Crystal	Functional	Remark	Result
S adatom on a freestanding 2H-WSe2 monolayer	dielectric-dependent range-separated hybrid r²SCAN	a charge is only barely stable	most stable charge with Fermi level in mid gap 0.00 e; highest stable charge 0.00 e; lowest stable charge -1 e
vanadium on W's site beside C on S's site in free-standing monolayer 2H-WS2	r²SCAN+rVV10	-	most stable charge with Fermi level in mid gap -1 e
S-substitutional Re in freestanding ML 2H-MoS2	HSE06	a charge is only barely stable	most stable charge with Fermi level in mid gap 0.00 e; highest stable charge 1 e; lowest stable charge 0.00 e